Relaxed structures from a DFT study of the Ga vacancy at the As core of the perfect 60° dislocation in GaAs (F-43m)

They can include metastable forms and reference structures, such as a clean host or a free molecule. Learned potentials proposed many of the starting structures, and made any amorphous part.

The defect in the dipole's cell (As288Ga287, charge +3, net moment 0.1 μB), relaxed in r2SCAN:
575
Lattice="18.9511 -19.7375 -0.8986 22.6495 19.7375 0.508 0 0 16.0337" pbc="T T T"
As 24.825 -0.433 -0.221
As 23.017 -3.706 0.019
Ga 18.335 -2.879 0
Ga 25.328 -2.871 0.021
Ga 23.187 -6.171 0.146
As 16.091 -3.758 0.1
As 20.646 -16.859 0.203
Ga 23.023 -16.023 0.195
As 23.188 -13.556 0.234
As 25.607 -10.271 0.234
Ga 20.932 -9.452 0.225
As 20.878 -6.989 0.168
As 27.961 -6.92 0.212
Ga 16.276 -6.204 0.229
As 30.34 -3.439 0.193
Ga 16.118 -16.04 0.262
As 16.277 -13.586 0.329
Ga 25.551 -12.761 0.252
Ga 18.58 -12.743 0.265
As 18.627 -10.285 0.272
Ga 27.954 -9.438 0.277
Ga 30.305 -5.996 0.276
Ga 14.071 -9.491 0.386
As 14.018 -7.061 0.394
Ga 11.642 -3.031 0.402
As 11.151 -0.666 0.367
As 11.785 -10.29 0.508
Ga 32.881 -2.746 0.494
Ga 9.472 -6.368 0.62
As 7.163 -7.048 0.717
As 9.472 -3.985 0.734
As 40.441 -0.436 0.654
As 33.503 -0.323 0.738
Ga 35.911 0.438 0.69
Ga 5.207 -2.848 0.847
As 36.457 2.863 0.836
As 5.74 -0.433 1.044
Ga 1.216 0.44 1.026
Ga 8.158 0.351 1.02
Ga 32.14 3.968 1.006
Ga 34.444 7.04 0.958
As 8.825 2.76 1.131
As 29.903 3.109 1.149
As 32.13 6.357 1.061
Ga 27.564 7.077 1.242
Ga 29.815 10.281 1.161
Ga 11.348 3.474 1.292
As 11.314 6.015 1.263
Ga 13.652 6.931 1.339
As 13.661 9.447 1.282
As 27.524 9.498 1.255
Ga 22.981 10.285 1.348
Ga 25.345 13.596 1.329
Ga 25.453 3.743 1.421
As 18.411 6.158 1.417
As 25.315 6.188 1.357
Ga 20.718 6.987 1.409
As 20.676 9.448 1.378
Ga 16.007 10.272 1.353
As 23.041 12.743 1.374
As 16.071 12.759 1.356
Ga 18.431 13.556 1.393
As 25.535 16.048 1.401
As 16.26 2.847 1.483
As 23.214 2.86 1.516
Ga 18.566 3.696 1.507
As 18.633 16.021 1.454
Ga 21.008 16.864 1.455
As 14.459 -0.523 1.589
Ga 16.69 0.406 1.694
Ga 23.626 0.421 1.741
As 21.363 -0.437 1.761
As 28.273 -0.361 1.78
As 19.512 -3.712 2.029
Ga 21.796 -2.88 1.991
As 26.605 -3.658 2.07
Ga 14.934 -2.918 2.087
Ga 28.954 -2.775 2.126
Ga 30.27 0.899 2.07
Ga 19.532 -16.023 2.212
Ga 22.038 -12.731 2.237
As 22.094 -10.265 2.232
Ga 24.425 -9.45 2.227
As 17.423 -7.011 2.236
As 24.39 -6.974 2.167
Ga 19.704 -6.17 2.163
Ga 26.721 -6.139 2.192
As 17.198 -16.886 2.256
As 19.709 -13.564 2.263
Ga 15.181 -12.733 2.345
As 29.119 -10.314 2.3
Ga 17.486 -9.462 2.279
As 31.481 -6.889 2.312
As 15.201 -10.296 2.377
Ga 12.87 -6.269 2.413
As 12.754 -3.853 2.388
Ga 10.639 -9.524 2.535
Ga 33.86 -6.126 2.455
As 34.022 -3.641 2.505
As 10.615 -7.124 2.592
Ga 36.459 -2.867 2.564
Ga 6.078 -6.202 2.745
As 36.975 -0.434 2.682
Ga 39.354 0.416 2.663
As 6.171 -3.771 2.841
Ga 8.469 -3.076 2.783
Ga 32.573 0.724 2.786
Ga 35.461 3.786 2.857
As 35.539 6.209 2.944
As 2.286 -0.412 3.028
Ga 4.664 0.44 3.047
As 33.171 3.082 2.981
As 9.057 -0.71 3.069
As 5.204 2.868 3.096
Ga 7.648 3.628 3.131
Ga 30.997 7.114 3.088
As 30.965 9.516 3.143
Ga 28.765 3.904 3.17
As 7.757 6.117 3.161
As 28.718 6.311 3.23
Ga 10.133 6.9 3.243
As 12.668 2.72 3.329
As 24.116 9.458 3.347
Ga 12.49 10.32 3.265
Ga 26.397 10.308 3.275
As 26.432 12.745 3.321
As 26.6 2.911 3.432
Ga 14.99 3.65 3.44
As 14.881 6.13 3.366
As 21.885 6.161 3.42
Ga 17.21 6.971 3.407
Ga 24.165 7.008 3.365
As 17.184 9.446 3.366
Ga 19.514 10.265 3.381
As 19.58 12.731 3.396
Ga 21.91 13.566 3.386
As 22.115 16.025 3.449
Ga 24.452 16.892 3.42
Ga 13.149 0.262 3.466
As 19.77 2.861 3.536
Ga 22.048 3.705 3.505
As 17.905 -0.437 3.737
Ga 20.171 0.416 3.728
Ga 27.046 0.494 3.733
As 24.821 -0.433 3.789
As 23.01 -3.705 4.027
Ga 18.34 -2.873 4.015
Ga 25.323 -2.871 4.029
As 16.098 -3.746 4.107
As 20.642 -16.861 4.209
Ga 23.018 -16.02 4.201
As 23.188 -13.555 4.24
As 25.608 -10.272 4.241
Ga 20.929 -9.451 4.233
As 20.874 -6.987 4.177
As 27.962 -6.923 4.221
Ga 16.27 -6.191 4.237
Ga 23.184 -6.17 4.155
As 30.342 -3.44 4.201
Ga 16.119 -16.038 4.271
As 16.275 -13.581 4.338
Ga 25.551 -12.761 4.258
Ga 18.579 -12.742 4.273
As 18.624 -10.282 4.28
Ga 27.955 -9.442 4.287
Ga 30.305 -5.997 4.286
Ga 14.07 -9.482 4.394
As 14.014 -7.056 4.4
Ga 11.642 -3.011 4.422
As 11.132 -0.64 4.398
As 11.786 -10.29 4.517
Ga 32.882 -2.745 4.503
Ga 9.473 -6.369 4.62
As 7.163 -7.049 4.726
As 9.473 -3.987 4.741
As 40.43 -0.438 4.66
As 33.507 -0.323 4.746
Ga 35.915 0.438 4.697
As 36.459 2.864 4.844
Ga 5.175 -2.852 4.87
Ga 1.195 0.44 5.033
Ga 32.14 3.967 5.015
Ga 34.444 7.041 4.967
As 5.709 -0.436 5.06
Ga 8.128 0.338 5.061
As 8.813 2.749 5.142
As 32.131 6.355 5.07
As 29.904 3.108 5.158
Ga 29.814 10.281 5.168
Ga 11.336 3.468 5.277
As 11.311 6.01 5.267
Ga 13.649 6.927 5.344
Ga 27.564 7.075 5.251
As 13.659 9.444 5.291
As 27.523 9.496 5.264
Ga 25.335 13.59 5.34
Ga 25.452 3.741 5.431
As 18.406 6.154 5.426
As 25.314 6.187 5.367
Ga 20.714 6.983 5.418
As 20.672 9.444 5.387
Ga 16.005 10.27 5.362
Ga 22.976 10.281 5.358
As 23.033 12.739 5.384
As 16.07 12.757 5.364
Ga 18.43 13.554 5.403
As 25.512 16.043 5.417
As 16.253 2.843 5.488
As 23.212 2.859 5.526
Ga 18.561 3.691 5.514
As 18.633 16.019 5.462
Ga 21.008 16.86 5.463
As 14.458 -0.53 5.578
Ga 16.689 0.403 5.691
As 21.36 -0.438 5.775
As 28.274 -0.362 5.788
Ga 23.624 0.419 5.754
As 19.51 -3.712 6.045
Ga 21.795 -2.88 6.005
As 26.606 -3.658 6.076
Ga 14.931 -2.916 6.091
Ga 28.955 -2.775 6.133
Ga 30.271 0.899 6.076
Ga 19.534 -16.026 6.221
Ga 22.04 -12.733 6.246
As 22.095 -10.266 6.238
Ga 24.426 -9.451 6.234
As 17.418 -7.006 6.244
As 24.391 -6.975 6.173
Ga 19.702 -6.17 6.174
Ga 26.721 -6.139 6.2
As 17.2 -16.888 6.262
As 19.711 -13.566 6.269
As 29.119 -10.326 6.312
Ga 17.483 -9.458 6.289
As 31.48 -6.894 6.321
Ga 15.18 -12.728 6.354
As 15.197 -10.288 6.389
Ga 12.868 -6.265 6.418
As 12.749 -3.85 6.418
Ga 10.638 -9.523 6.542
Ga 33.858 -6.13 6.464
As 34.022 -3.643 6.514
As 10.614 -7.123 6.598
Ga 36.458 -2.869 6.573
As 36.976 -0.436 6.691
Ga 39.355 0.414 6.676
Ga 6.073 -6.203 6.751
Ga 8.459 -3.089 6.78
Ga 32.574 0.723 6.793
As 6.159 -3.774 6.852
Ga 35.461 3.786 6.865
As 2.26 -0.412 7.036
Ga 4.624 0.447 7.047
As 33.171 3.082 6.99
As 35.54 6.21 6.951
As 8.976 -0.717 7.115
As 5.192 2.869 7.102
Ga 7.636 3.624 7.139
Ga 30.998 7.114 7.096
Ga 28.766 3.904 7.179
As 7.752 6.113 7.169
As 28.718 6.311 7.238
As 30.965 9.516 7.15
As 12.654 2.729 7.328
Ga 10.131 6.881 7.255
Ga 12.488 10.312 7.275
Ga 26.394 10.306 7.283
As 26.428 12.742 7.33
Ga 13.114 0.283 7.408
As 26.602 2.911 7.441
Ga 14.986 3.644 7.446
As 14.876 6.123 7.374
As 21.881 6.157 7.428
Ga 17.207 6.966 7.415
Ga 24.162 7.006 7.374
As 17.181 9.441 7.376
As 24.113 9.456 7.356
Ga 19.511 10.261 7.391
As 19.577 12.728 7.406
Ga 21.906 13.564 7.398
Ga 24.444 16.89 7.439
As 19.763 2.856 7.545
Ga 22.043 3.702 7.515
As 22.109 16.023 7.463
As 17.888 -0.448 7.743
Ga 20.159 0.412 7.742
Ga 27.049 0.494 7.741
As 24.825 -0.434 7.797
As 23.017 -3.707 8.034
Ga 18.327 -2.881 8.031
Ga 25.328 -2.871 8.037
As 16.074 -3.747 8.126
As 20.643 -16.86 8.222
Ga 23.021 -16.024 8.216
As 25.607 -10.271 8.249
Ga 20.932 -9.454 8.24
As 20.878 -6.99 8.182
As 27.961 -6.923 8.228
Ga 16.268 -6.193 8.25
Ga 23.187 -6.172 8.162
As 30.341 -3.44 8.209
Ga 16.121 -16.043 8.277
As 16.278 -13.587 8.34
As 23.187 -13.557 8.25
Ga 25.55 -12.761 8.265
Ga 18.581 -12.745 8.279
As 18.627 -10.286 8.284
Ga 27.955 -9.441 8.293
Ga 30.305 -5.997 8.293
As 11.105 -0.63 8.345
Ga 14.066 -9.476 8.408
As 14.005 -7.042 8.416
Ga 11.604 -3.001 8.42
As 11.785 -10.29 8.525
Ga 32.882 -2.746 8.51
Ga 9.472 -6.364 8.621
As 7.164 -7.048 8.73
As 40.431 -0.437 8.676
Ga 35.915 0.437 8.706
As 9.452 -3.984 8.754
As 33.506 -0.323 8.754
Ga 5.182 -2.854 8.889
As 36.459 2.862 8.851
Ga 32.141 3.968 9.023
Ga 34.445 7.039 8.975
As 5.648 -0.433 9.054
Ga 1.2 0.441 9.055
As 8.765 2.703 9.143
As 32.131 6.357 9.08
Ga 8.046 0.259 9.161
As 29.904 3.11 9.168
Ga 29.816 10.282 9.174
Ga 11.268 3.402 9.268
As 11.303 5.969 9.285
Ga 27.564 7.077 9.258
As 13.654 9.429 9.301
As 27.524 9.498 9.272
Ga 25.453 3.743 9.438
As 18.402 6.144 9.434
As 25.315 6.188 9.374
Ga 13.635 6.904 9.352
Ga 20.711 6.978 9.428
As 20.671 9.44 9.396
Ga 15.999 10.26 9.371
Ga 22.976 10.28 9.368
As 23.034 12.738 9.395
As 16.066 12.75 9.374
Ga 18.427 13.55 9.413
Ga 25.337 13.591 9.351
As 25.518 16.041 9.433
As 16.242 2.823 9.496
As 23.215 2.859 9.533
Ga 18.554 3.682 9.526
As 18.629 16.017 9.473
Ga 21.002 16.861 9.476
As 14.397 -0.56 9.591
Ga 16.669 0.38 9.704
As 21.365 -0.44 9.779
As 28.275 -0.361 9.796
Ga 23.627 0.42 9.759
As 19.522 -3.717 10.046
Ga 21.803 -2.881 10.008
As 26.608 -3.658 10.085
Ga 14.922 -2.934 10.132
Ga 28.956 -2.775 10.142
Ga 30.271 0.899 10.085
Ga 19.533 -16.025 10.232
As 22.095 -10.267 10.247
Ga 24.426 -9.452 10.243
As 17.428 -7.017 10.245
As 24.392 -6.975 10.182
Ga 19.709 -6.174 10.18
Ga 26.722 -6.139 10.207
As 17.198 -16.886 10.272
As 19.71 -13.565 10.278
Ga 22.04 -12.733 10.255
As 29.119 -10.322 10.316
Ga 17.49 -9.468 10.293
As 31.48 -6.893 10.328
Ga 15.184 -12.741 10.356
As 15.206 -10.305 10.386
Ga 12.854 -6.305 10.453
Ga 33.858 -6.129 10.472
As 12.706 -3.866 10.453
As 34.02 -3.643 10.522
Ga 10.637 -9.538 10.552
As 10.602 -7.136 10.6
Ga 36.456 -2.868 10.582
As 36.974 -0.435 10.701
Ga 39.353 0.416 10.688
Ga 6.099 -6.173 10.754
Ga 8.511 -2.909 10.758
Ga 32.574 0.722 10.801
As 6.231 -3.742 10.862
Ga 35.462 3.784 10.873
As 9.342 -0.642 10.99
As 33.172 3.08 10.997
As 35.541 6.206 10.959
As 2.273 -0.411 11.06
Ga 4.652 0.439 11.085
As 5.202 2.867 11.118
Ga 7.65 3.632 11.142
Ga 30.996 7.114 11.106
Ga 28.765 3.905 11.188
As 7.751 6.119 11.178
As 28.718 6.313 11.247
As 30.963 9.516 11.159
Ga 10.128 6.888 11.255
Ga 12.488 10.314 11.281
Ga 26.405 10.32 11.292
As 26.45 12.759 11.338
As 12.588 2.658 11.383
As 26.602 2.912 11.449
As 14.857 6.091 11.385
As 21.887 6.162 11.436
Ga 17.198 6.944 11.424
Ga 24.168 7.013 11.382
As 17.173 9.425 11.384
As 24.123 9.464 11.364
Ga 19.505 10.253 11.399
As 19.575 12.722 11.414
Ga 21.904 13.562 11.407
Ga 24.442 16.893 11.449
Ga 14.98 3.604 11.468
Ga 22.049 3.706 11.521
As 22.108 16.022 11.473
Ga 13.477 0.369 11.6
As 19.771 2.858 11.551
As 17.899 -0.448 11.748
Ga 20.167 0.415 11.742
Ga 27.049 0.495 11.749
As 24.825 -0.433 11.805
As 23.017 -3.706 12.043
Ga 18.356 -2.879 12.03
Ga 25.328 -2.871 12.045
As 16.117 -3.765 12.118
As 20.643 -16.859 12.231
Ga 23.022 -16.021 12.222
Ga 20.933 -9.454 12.249
As 20.879 -6.991 12.192
As 27.961 -6.922 12.236
Ga 23.188 -6.172 12.171
As 30.341 -3.44 12.217
Ga 16.12 -16.041 12.287
As 23.187 -13.555 12.26
Ga 25.55 -12.76 12.278
Ga 18.581 -12.745 12.289
As 18.628 -10.287 12.294
As 25.607 -10.271 12.259
Ga 27.955 -9.441 12.301
Ga 16.285 -6.213 12.252
Ga 30.305 -5.997 12.301
As 16.277 -13.586 12.352
Ga 14.078 -9.515 12.406
As 14.032 -7.091 12.409
As 11.786 -10.297 12.534
As 11.706 -2.807 12.482
Ga 32.881 -2.746 12.519
Ga 9.527 -6.334 12.634
As 7.201 -7 12.738
As 9.542 -3.908 12.715
As 40.43 -0.436 12.686
Ga 35.913 0.437 12.715
As 33.505 -0.324 12.763
Ga 5.199 -2.835 12.869
Ga 8.262 0.302 12.931
As 36.458 2.863 12.861
Ga 32.14 3.965 13.031
Ga 34.445 7.033 12.983
As 5.79 -0.433 13.056
Ga 1.198 0.441 13.066
As 32.131 6.353 13.087
As 8.812 2.747 13.158
As 29.903 3.108 13.175
Ga 29.837 10.314 13.184
Ga 11.305 3.471 13.35
As 11.309 6.008 13.288
Ga 27.573 7.092 13.267
As 13.658 9.438 13.306
As 27.543 9.518 13.28
Ga 25.456 3.749 13.446
As 18.406 6.15 13.443
As 25.323 6.197 13.382
Ga 13.647 6.92 13.367
Ga 20.715 6.983 13.434
As 20.674 9.444 13.403
Ga 16.003 10.266 13.378
Ga 22.979 10.284 13.374
As 23.041 12.743 13.4
As 16.068 12.754 13.381
Ga 18.429 13.553 13.42
Ga 25.345 13.598 13.354
As 25.532 16.05 13.433
As 16.257 2.832 13.514
As 23.218 2.864 13.541
Ga 18.568 3.689 13.531
As 18.63 16.018 13.481
Ga 21.003 16.862 13.485
As 14.445 -0.55 13.679
Ga 16.707 0.396 13.712
As 21.366 -0.437 13.786
As 28.274 -0.362 13.805
Ga 23.628 0.424 13.766
Ga 21.804 -2.878 14.018
As 19.523 -3.715 14.057
As 26.607 -3.658 14.094
Ga 14.945 -2.975 14.097
Ga 30.27 0.898 14.093
Ga 19.533 -16.023 14.241
As 24.392 -6.975 14.191
Ga 19.709 -6.173 14.188
Ga 26.721 -6.139 14.216
Ga 28.955 -2.775 14.15
As 17.198 -16.886 14.282
As 19.709 -13.564 14.288
Ga 22.039 -12.732 14.265
As 22.095 -10.266 14.257
As 29.118 -10.317 14.326
Ga 17.49 -9.468 14.303
Ga 24.426 -9.451 14.253
As 17.429 -7.017 14.26
As 31.48 -6.891 14.336
Ga 15.183 -12.739 14.37
As 15.205 -10.303 14.404
Ga 12.872 -6.352 14.419
As 12.752 -3.922 14.39
Ga 33.859 -6.128 14.48
As 34.02 -3.642 14.531
Ga 10.635 -9.537 14.558
As 10.605 -7.134 14.621
Ga 36.456 -2.867 14.59
As 36.972 -0.434 14.71
Ga 39.352 0.416 14.697
Ga 6.092 -6.191 14.767
As 6.207 -3.76 14.843
Ga 8.506 -3.038 14.809
Ga 32.573 0.723 14.81
Ga 35.461 3.784 14.882
As 33.171 3.08 15.007
As 35.54 6.207 14.969
As 9.103 -0.681 15.051
As 2.303 -0.411 15.051
Ga 4.696 0.435 15.055
As 5.206 2.869 15.122
Ga 30.995 7.113 15.111
Ga 7.645 3.627 15.153
Ga 28.765 3.905 15.195
As 7.755 6.117 15.187
As 30.962 9.516 15.167
As 28.717 6.312 15.255
Ga 10.131 6.897 15.272
Ga 12.489 10.316 15.289
Ga 26.403 10.315 15.298
As 26.444 12.753 15.343
As 12.671 2.735 15.368
As 14.883 6.13 15.393
As 21.887 6.162 15.444
Ga 17.213 6.972 15.434
Ga 24.167 7.012 15.389
As 17.185 9.446 15.392
As 24.122 9.462 15.371
Ga 19.515 10.265 15.407
As 19.582 12.731 15.421
Ga 21.911 13.567 15.412
Ga 24.453 16.896 15.448
As 26.601 2.912 15.457
Ga 14.998 3.653 15.475
Ga 22.049 3.707 15.529
As 22.117 16.027 15.477
Ga 13.157 0.292 15.551
As 19.771 2.86 15.561
Ga 20.167 0.416 15.749
As 17.898 -0.443 15.767
Ga 27.049 0.495 15.757
